Computed values

When the gas-phase reaction Zn(OAc)2 → Zn(OAc) + OAc is calculated with r2SCAN-D4//PBE0-D3(BJ) (remark: not checked against measurements), the bond dissociation enthalpy (BDE) at 298 K is 397.7 kJ mol⁻¹.
We ran PBE0-D3(BJ) on the gas-phase reaction Si(nPr)F3 → SiF3 + nPr and found that its d(Si-C) to the leaving ligand in the reactant is 1.833 Å, its total Mayer-Wiberg bond order to the leaving ligand is 0.85, its relaxed force constant of the bond that breaks is 324 N/m, its net charge on the dissociating ligand in the undissociated reactant from Bader analysis is -0.65 e and its ΔE_elec for dissociation into unrelaxed fragments is 445 kJ mol⁻¹.
We ran PBEsol on the Σ19 (32-50)[0001] symmetric tilt grain boundary in hcp Zr (remark: the same calculation in r2SCAN missed its lab check; a lower structure may exist; may depend on the cell's size) and found that its EGB is 0.462 J/m2.
When boron diffusing interstitially in Mo (molybdenum) (No. 229) is calculated with r2SCAN+rVV10 on rescaled r2SCAN geometries (remark: the same calculation in r2SCAN missed its lab check on diffusivities), the migration energy for three-dimensional diffusion excluding zero-point energy is 1.29 eV and the 3D diffusion barrier with r2SCAN zero-point correction is 1.25 eV.
We ran HISS on a manganese atom occupying a lanthanum lattice site (Mn(La)) in hexagonal lanthana (No. 164) (total magnetization (μB): 2 for q = +4, 1 for q = +3) (remark: the spin is unsure; may be a broken-symmetry spin state; such values missed their lab check) and found that its vertical luminescence energy for conduction-band electron capture, initial defect charge +4 is 3.70 eV.
We ran RPBE//rev-vdW-DF2 on transfer of one H atom from adsorbed cyclo[C(CHCH2)CHCHCHCH] to the surface, giving cyclo[C(CHCH)CHCHCHCH]*, on the aluminum-terminated (100) facet of RuAl (remark: not checked against measurements) and found that its reaction energy E_rxn, non-interacting separate adsorbates is 0.60 eV.
When the etch step (*Ge)2(*GeH)SiF + HF(g) → (*Ge)2SiF2 + *GeH2 (HF breaking the Si-Ge dimer bond; Ge in place of three of the site's Si neighbours) on H-terminated Si(100)-(2×1), one H per dimer atom (cell area 1.18 nm²) is calculated with transition-state theory on rev-vdW-DF2//r2SCAN+rVV10 (remark: r2SCAN+rVV10 missed its lab check on barriers), the log10(rate/s⁻¹) per free site, from the gas at 1 Torr and 25 °C is -12.9, the log10(rate/s⁻¹) per free site, from the gas at 1 Torr and 250 °C is -6.0, the log10(rate/s⁻¹) per free site, from the gas at 1 Torr and 600 °C is -2.2, the log10(k/s⁻¹) from the adsorbed state at 25 °C is -7.4 and the log10(k/s⁻¹) from the adsorbed state at 250 °C is 1.1.
We ran r2SCAN+rVV10 on wurtzite ZnO with 50% Mg on the cation sublattice (ε = -1% (biaxial), (0001) film, Zn24Mg24O48 SQS supercell, collective wurtzite-to-wurtzite inversion via the layered-hexagonal geometry) (remark: this method missed its lab check; real films switch at far lower fields) and found that its Ec,int from the path's maximum slope, forward direction is 27.1 MV/cm and its intrinsic coercive field for backward switching, from the steepest slope of the energy path is 27.3 MV/cm.
We ran HSE06 on r2SCAN+rVV10 geometries on an isolated slab with 6 metal-atom layers built from bulk ferroelectric Pca21 Hf0.5Zr0.5O2 in the (010) orientation (alternating hafnium and zirconium planes, polar along c, strained +1.5% in both in-plane directions, both faces bare) (remark: not checked against measurements) and found that its energy of the bulk counterpart under the same strain above the strain-free bulk P21/c phase is 84.8 meV per cation.
We ran optB88-vdW//rev-vdW-DF2 on the reaction SiH3N(C(CH3)(NCH3))(CH3)* → SiH2N(C(CH3)(NCH3))(CH3)* + H* on Ni/Si-terminated NiSi(111) (remark: not checked against measurements) and found that its reaction energy E_rxn, non-interacting separate adsorbates is -0.80 eV.
When the chromium–bismuth neutral-atom pair in isolation (lowest electronic state found, unrestricted calculation) is calculated with scalar-relativistic MP2 (remark: less sure, as one determinant describes the pair poorly; unlike r2SCAN's), the N↑ − N↓ at 1.2 Å separation is 1.
When a vacancy on the aluminum sublattice (V(Al)) in Al5Mo (No. 167) (Al site, Wyckoff 18e) is calculated with PBEsol + dilute-defect thermodynamics (remark: not checked against measurements), the E_f,eff (low T, stoichiometric composition) is 0.93 eV.
When the reactant complex of the gas-phase ligand exchange HfCl4 + SiH3N(CH3)2 → Hf(N(CH3)2)Cl3 + SiH3Cl (singlet) is calculated with PBE0-D3(BJ)//ωB97X-D3(BJ) (remark: not checked against measurements), the relative enthalpy at 298 K (vs. separated reactants) is -71.7 kJ mol⁻¹.
When gaseous Zr(C12H17)(C7H7) (C12H17 has SMILES C=C[CH-]C1=CCC2CC1C2(C)C, C7H7 has SMILES C1=CC=C[CH-]C=C1) (from the crystal with space group P212121, 4 formula units per primitive cell, an ordered model of a disordered crystal) is calculated with r2SCAN on an unrelaxed geometry taken from a crystal, the energy of the S = 1 state relative to the S = 0 state is 186 kJ/mol.
When bilayer α-In2Se3 with AcBbA BcCaB stacking (tetrahedral sides facing each other) (biaxial strain ε = -4%, site order: bottom to top, uppercase = anion) is calculated with r2SCAN+rVV10 (remark: not checked against measurements; a layer's own planes slip at some shifts, so it may keep its form only by symmetry), the vacuum-aligned VBM (top-side vacuum, at fractional distance 0.12 from Γ to M) is -6.383 eV, the layer 1 contribution to the VBM (layers counted from the bottom) is 0.00 %, the layer 2 contribution to the VBM (layers counted from the bottom) is 100 %, the Γ-point CB edge position vs. top vacuum level is -5.472 eV, the fraction of the CBM state localized on layer 1 from the bottom is 50 % and the fraction of the CBM state localized on layer 2 from the bottom is 50 %.
When a manganese atom occupying a silicon lattice site (Mn(Si)) in beta-silicon nitride (No. 176) (charge -1, spin 2, about Cs symmetry, nucleus: Si with 4 N at 1.70 to 1.74 Å, 2.99 Å from the atom with the most spin) is calculated with HSE06 (remark: the isotropic part lacks core polarization), the ²⁹Si A-tensor principal component of least magnitude is -3.69 MHz, the middle principal silicon-29 HFC value by magnitude is -4.11 MHz and the ²⁹Si A-tensor eigenvalue of greatest magnitude is -6.27 MHz.
We ran r2SCAN ΔSCF on r2SCAN+rVV10 geometries on an F atom (in C4HF5, which has no bond to the surface; bonded to C; F-C 1.32 Å; one of 4 alike) of reacted hexafluorobutadiene (split into C4HF5 (with H from the slab, with no bond to the surface) and HF (with H from the slab, with no bond to the surface)) on (111) surface of TiN with a full oxygen overlayer where the next nitrogen layer would lie and hydrogen on every third oxygen atom (at a coverage of 1.08/nm²) (remark: not checked against measurements; an idealized termination; other products may be lower) and found that its F 1s CLS w.r.t. C-bound F in C4F6(g) (heavy-neighbour distance 1.31 Å, adsorbate-free surface WF added) is -3.63 eV, its initial-state part of the F 1s shift (relative to F bonded to C in gaseous C4F6, 1.31 Å from its heavy neighbour, after adding the adsorbate-free surface's work function) is -2.24 eV and its final-state (screening) part of the F 1s shift (relative to F bonded to C in gaseous C4F6, 1.31 Å from its heavy neighbour, after adding the adsorbate-free surface's work function) is -1.39 eV.
When interstitial iridium (Ir(i)) in α-quartz silicon dioxide (total magnetization (μB): 1 for q = 0, 0 for q = -1) is calculated with HISS, the configuration coordinate displacement ΔQ for the 0/-1 transition is 6.35 amu^½ Å and the largest atomic displacement between the 0 and -1 charge states is 0.38 Å.
When the reaction Mo(NtBu)2(NMe2)2 → Mo(NtBu)2(NMe2)* + NMe2* (Mo(NtBu)2(NMe2)2 = bis(tert-butylimido)bis(dimethylamido)molybdenum) on pristine C54-TiSi2(001) (1.57 nm² surface unit cell, gas-phase pressure of 10 Pa) is calculated with transition-state theory on r2SCAN+rVV10 (remark: this method missed its lab check on sticking probabilities; an upper limit; includes a rearrangement of the surface; no saddle was found; other bonds change too; the adsorbed molecule has a nearly broken bond; the slab has a lower form), the log10 of the net rate per site in s⁻¹ at 150 °C, ignoring competing reactions is 4.2, the log10 of the net rate per site in s⁻¹ at 250 °C, ignoring competing reactions is 4.1, the log10 of the net rate per site in s⁻¹ at 350 °C, ignoring competing reactions is 4.1 and the log10 of the net rate per site in s⁻¹ at 450 °C, ignoring competing reactions is 4.0.
When gaseous AsHMe (name: hydrido(methyl)arsenic) is calculated with binary-encounter-Bethe (BEB) theory on Hartree-Fock orbitals with an ωB97M-V threshold (remark: not checked against measurements), the total electron ionization cross section at 10 eV is 0.225 Å², the total electron ionization cross section at 12 eV is 0.795 Å², the total electron ionization cross section at 15 eV is 1.84 Å², the total electron ionization cross section at 20 eV is 3.63 Å², the total electron ionization cross section at 30 eV is 5.95 Å² and the total electron ionization cross section at 50 eV is 7.47 Å².
When the surface reaction Al(CH3CH(CH2)CH3)3(ads) + TiBr4(ads) → Al(CH3CH(CH2)CH3)3Br(ads) + TiBr3(ads) on Al-terminated γ-TiAl(110) is calculated with harmonic transition-state theory on rev-vdW-DF2 (remark: this method missed its lab check on barriers; the saddle is only one stage's, and another may be higher; DFT didn't follow the whole path), the log10 k_fwd (s⁻¹ per site, unit coverages) at 200 °C is 8.2, the log10 k_fwd (s⁻¹ per site, unit coverages) at 300 °C is 9.2, the log10 k_fwd (s⁻¹ per site, unit coverages) at 400 °C is 9.9 and the log10 of the reverse rate constant in s⁻¹ at 300 °C, per site at unit coverages is 8.7.
We ran ωB97X-D3(BJ) on gaseous InCl(OH)2⁺ (doublet, cation of: chlorodihydroxoindium) and found that its In-Cl internuclear distance is 2.209 Å, its distance from the In centre to the nearest ligand O atom is 1.908 Å, its longest centre–ligand distance r_max(In–O) is 2.330 Å, its θ_min(Cl–In–O) is 105 degrees, its maximum Cl–In–O valence angle is 169 degrees and its ∠O–In–O is 86 degrees.
We ran LAK ΔSCF on r2SCAN geometries on an O atom (bonded to 1 Ti at 1.77 Å and 1 Hf at 1.93 Å with an angle of 145°; 2.9 Å from the defect's centre; 1.8 Å into the monoclinic HfO2(010) from the electrode's outer plane) at Al on Hf's site (3.3 Å into the monoclinic HfO2(010) from the electrode's outer plane) in a stack of monoclinic HfO2(010) slab contacted on both sides by TiN(001), with a surplus of 3.7 O atoms nm⁻² (remark: atoms' shifts narrowly missed their lab check; one small model of the interface; the shift's zero is unsure by a few tenths of an eV) and found that its ΔEB(O 1s) with respect to the mean EB 3 to 5.5 Å from the metal in monoclinic HfO2(010) without the defect is -1.19 eV.
When the reaction HfCl4 → HfCl3* + Cl* at a full inhibitor layer of 2,2,6,6-tetramethyl-3,5-heptanedione (enol) (bound by Hthd → C11H19O2* + ½ H2; 1.3 per nm²) on bare tungsten(110) (supercell area of 1.48 nm²) is calculated with r2SCAN+rVV10 (remark: not checked against measurements; the top may be a constrained point on the way into the layer), the apparent activation energy relative to the separated reactants is 0.14 eV and the inhibitor-induced shift in transition-state energy (inhibited minus uninhibited surface, each at its best site) is 3.16 eV.
When the initial uptake of Mo(CO)6 after the inhibitor benzotriazole (100 Pa; a full layer wherever it stays) on pristine W(110) compared with an amorphous Si3N4 surface carrying 4.3 NH2 and 4.3 NH groups per nm² (gas-phase precursor at a pressure of 10 Pa) is calculated with transition-state theory on r2SCAN+rVV10 (no better than guessing on published processes) (remark: this method missed its lab check on sticking probabilities; first steps on ideal surfaces, not a film's selectivity; one patch of a glass that a learned potential made; the limits are for a further step that takes 1 s or no time; the slab has a lower form; this approach missed its lab check on selectivity; uptake on W(110) is rough), the lower bound on the orders of magnitude by which uptake is faster on W(110) than on Si3N4 at 350 °C is 9.9 and the upper limit of log10 of the uptake rate on W(110) over that on Si3N4 at 350 °C is 13.7.
We ran r2SCAN with spin–orbit coupling + a Boltzmann size-effect model on ordered Mg0.5Cd0.5Ag (No. 225) (monocrystalline, zero surface specularity, mean over crystallographic orientations) (remark: not checked against measurements; its bulk resistivity comes from a calculation that missed its lab check) and found that its ρ_film (5 nm, 295 K) is 12.8 μΩ cm, its ρ_film (10 nm, 295 K) is 8.93 μΩ cm, its ρ_film (20 nm, 295 K) is 6.74 μΩ cm and its ρ_film (50 nm, 295 K) is 5.34 μΩ cm.
When a •N≡Ga3 center near the interface of Al2SiO5 on GaN(0001) (1.0 Å into the GaN from interface 2, the N face, (000-1), of GaN against Al2SiO5, total charge 0, reaction: N• + H2 → N-H + H) is calculated with HISS (remark: one path at one site in one model; not checked against measurements), the forward energy barrier is 0.34 eV, the backward barrier is 0.75 eV and the total-energy change from initial to final state is -0.41 eV.
When an O atom (bonded to 1 In, 1 Ga and 1 Zn; 3.08 Å from the defect) at interstitial H (charge -1; as H on metal; nearest metals In at 1.8 Å, Ga at 2.4 Å, Zn at 2.6 Å, Zn at 2.7 Å and Ga at 3.3 Å) in amorphous multicomponent oxide with In, Ga and Zn cations in a mole ratio of 1:1:4 is calculated with HSE06 on r2SCAN geometries (remark: such values missed their lab check; a learned potential made the glass; usually not the lowest form at this charge; the sign means little, as η is near 1), the ¹⁷O quadrupolar coupling constant C_Q is -3.93 MHz.
When arsenic-doped Si3Ge (P-4m2) containing 7.5×10²⁰ cm⁻³ of substitutional As_Ge (6.25% of that sublattice) (periodically doped ordered alloy, neutral impurities, r2SCAN cell parameters from before doping, excluding SOC) is calculated with r2SCAN (remark: not checked against measurements), the rigid-band EF − E_CBM of the pure host at equal electron concentration is 0.403 eV and the D(EF) for rigid bands of the pure host at matched electron density is 4.2e+21 per eV per cm³.
We ran r2SCAN with a full core hole on an O atom (of a hydroxyl; neighbours Ga at 2.04 Å (which has 5 O), Ga at 2.07 Å (5 O), Zn at 2.13 Å (5 O); H at 0.974 Å; 0.97 Å from the defect) at interstitial H (charge +1; as a hydroxyl; nearest metals Ga at 2.3 Å, Zn at 2.4 Å, Ga at 2.5 Å, Ga at 2.9 Å and In at 3.3 Å) in amorphous In-Ga-Zn oxide (In:Ga:Zn = 2:1:2) (1 eV broadening, energy scale calibrated to ZnO's measured peak) (remark: such values missed their lab check; a learned potential made the glass; includes a lasting rearrangement of the glass) and found that its X-ray absorption onset E_onset at the O K edge (0.25 Mb criterion) is 534.15 eV, its O K-edge XAS intensity-weighted average energy (IWAE, 528–548 eV) is 539.61 eV, its energy of the 1st of 3 peaks in the oxygen K-edge X-ray absorption spectrum is 536.3 eV, its O K-edge NEXAFS peak energy (2nd peak out of 3) is 540.4 eV and its energy of the 3rd of 3 peaks in the O K-edge XAS spectrum is 544.3 eV.
When H interstitial in amorphous In-Ga-Zn-O (In:Ga:Zn = 1:1:2) (charge -1, hydroxyl configuration, O coordinated to Ga at 1.87 Å and Zn at 1.94 Å, second-nearest O to H at 1.67 Å) is calculated with r2SCAN (remark: a learned potential made the glass; this method's wavenumbers just missed their lab check), the calculated harmonic O-H stretch frequency is 2985 cm-1, the O–H bond length is 1.002 Å and the net atomic charge of H from Bader analysis is 0.63 e.
We ran r2SCAN with spin–orbit coupling + Boltzmann transport with a constant mean free path on TiPtSi (No. 62) (crystal structure from r2SCAN, cell edges b, a, c in order of increasing length) (remark: the same calculation in r2SCAN missed its lab check) and found that its 295 K Hall concentration (unsigned, from the mean Hall coefficient) is 0.131 ×10²² cm⁻³ and its μH/λ at 295 K (mean free path λ in nm) is 4.36 cm²/Vs.